{"formula": "Si dangling bond (backed by two O and one Si) with added Br near the interface of SiO2 on Si0.75Ge0.25(110) strained to Si", "case": "1.4 Å into the amorphous SiO2 from interface 1", "xc": "HSE06", "remark": "one site in one model; the site was built around H, so may be tight; a lower structure may be missing; not checked against measurements", "passivation reaction energy relative to Br2 molecules, with the Fermi level at Si0.75Ge0.25 midgap (negative if exothermic) [eV]": -2.00, "reaction energy for defect + HBr → passivated defect + 1/2 H2 (negative if exothermic), Fermi level at midgap of Si0.75Ge0.25 [eV]": -1.45}